BaAl2SnS6 (C2/c, #15); r²SCAN+rVV10; bulk over shear modulus 2.38; longitudinal sound speed 4.94 km/s; transverse sound speed 2.56 km/s; mean sound speed 2.87 km/s; Debye temperature 298 K; minimum lattice thermal conductivity 0.68 W/(m K)
FeCo2Ga4 (I4/mmm); DFT (r2SCAN) (remark: metallic, and in good metals electrons carry most of the heat); bulk over shear modulus 1.68; longitudinal sound speed 5.44 km/s; transverse sound speed 3.13 km/s; mean sound speed 3.48 km/s; Debye temperature 438 K; minimum lattice thermal conductivity 1.2 W/(m K)
ScNi4Ag (F-43m, #216); DFT (r2SCAN) (remark: metallic, and in good metals electrons carry most of the heat); bulk over shear modulus 2.03; longitudinal sound speed 5.76 km/s; transverse sound speed 3.14 km/s; mean sound speed 3.51 km/s; Debye temperature 445 K; minimum lattice thermal conductivity 1.2 W/(m K)
CaNi2SiP (P4/nmm, #129); DFT (r2SCAN) (remark: metallic, and in good metals electrons carry most of the heat); bulk over shear modulus 1.88; longitudinal sound speed 6.69 km/s; transverse sound speed 3.73 km/s; mean sound speed 4.16 km/s; Debye temperature 509 K; minimum lattice thermal conductivity 1.3 W/(m K)
lithium bismuthate (LiBiO3) (Pccn, #56); DFT (r2SCAN); bulk over shear modulus 1.75; longitudinal sound speed 4.84 km/s; transverse sound speed 2.76 km/s; mean sound speed 3.06 km/s; Debye temperature 401 K; minimum lattice thermal conductivity 1.1 W/(m K)
Sc2Pd2Bi (P4/mbm, #127); DFT (r2SCAN) (remark: metallic, and in good metals electrons carry most of the heat); bulk over shear modulus 3.07; longitudinal sound speed 4.11 km/s; transverse sound speed 1.96 km/s; mean sound speed 2.20 km/s; Debye temperature 242 K; minimum lattice thermal conductivity 0.61 W/(m K)
CaY2Si2S8 (Cc, #9); DFT (r2SCAN); bulk over shear modulus 2.67; longitudinal sound speed 4.76 km/s; transverse sound speed 2.38 km/s; mean sound speed 2.67 km/s; Debye temperature 282 K; minimum lattice thermal conductivity 0.67 W/(m K)
antimony monophosphide (SbP) (C2/m, #12); r²SCAN+rVV10 (remark: metallic, and in good metals electrons carry most of the heat); bulk over shear modulus 1.74; longitudinal sound speed 3.62 km/s; transverse sound speed 2.07 km/s; mean sound speed 2.30 km/s; Debye temperature 228 K; minimum lattice thermal conductivity 0.48 W/(m K)
C8H12N2O3 (P-1, #2); r²SCAN+rVV10; bulk over shear modulus 3.03; longitudinal sound speed 3.73 km/s; transverse sound speed 1.79 km/s; mean sound speed 2.01 km/s; Debye temperature 294 K; minimum lattice thermal conductivity 0.98 W/(m K)
MnCo5 (Cmmm, #65); DFT (r2SCAN) (remark: metallic, and in good metals electrons carry most of the heat); bulk over shear modulus 1.73; longitudinal sound speed 6.24 km/s; transverse sound speed 3.57 km/s; mean sound speed 3.97 km/s; Debye temperature 525 K; minimum lattice thermal conductivity 1.5 W/(m K)
AgPdSe2 (R-3m); DFT (r2SCAN) (remark: metallic, and in good metals electrons carry most of the heat); bulk over shear modulus 4.00; longitudinal sound speed 3.83 km/s; transverse sound speed 1.66 km/s; mean sound speed 1.87 km/s; Debye temperature 207 K; minimum lattice thermal conductivity 0.55 W/(m K)
Mg3Cu2Al (Fd-3m, #227); DFT (r2SCAN) (remark: metallic, and in good metals electrons carry most of the heat); bulk over shear modulus 1.47; longitudinal sound speed 6.06 km/s; transverse sound speed 3.62 km/s; mean sound speed 4.01 km/s; Debye temperature 468 K; minimum lattice thermal conductivity 1.1 W/(m K)
Zr2TaAlB8 (P6/mmm); DFT (r2SCAN) (remark: metallic, and in good metals electrons carry most of the heat); bulk over shear modulus 1.38; longitudinal sound speed 8.25 km/s; transverse sound speed 5.01 km/s; mean sound speed 5.54 km/s; Debye temperature 778 K; minimum lattice thermal conductivity 2.3 W/(m K)
TiFeRh6 (P4/mmm, #123); DFT (r2SCAN) (remark: metallic, and in good metals electrons carry most of the heat); bulk over shear modulus 1.90; longitudinal sound speed 6.23 km/s; transverse sound speed 3.47 km/s; mean sound speed 3.86 km/s; Debye temperature 480 K; minimum lattice thermal conductivity 1.3 W/(m K)
Sr2Mg3Ga2 (C2/m, #12); DFT (r2SCAN) (remark: metallic, and in good metals electrons carry most of the heat); bulk over shear modulus 1.53; longitudinal sound speed 4.32 km/s; transverse sound speed 2.55 km/s; mean sound speed 2.83 km/s; Debye temperature 279 K; minimum lattice thermal conductivity 0.58 W/(m K)
CaPd(BO3)2 (R-3, #148); DFT (r2SCAN); bulk over shear modulus 2.18; longitudinal sound speed 7.18 km/s; transverse sound speed 3.83 km/s; mean sound speed 4.28 km/s; Debye temperature 581 K; minimum lattice thermal conductivity 1.7 W/(m K)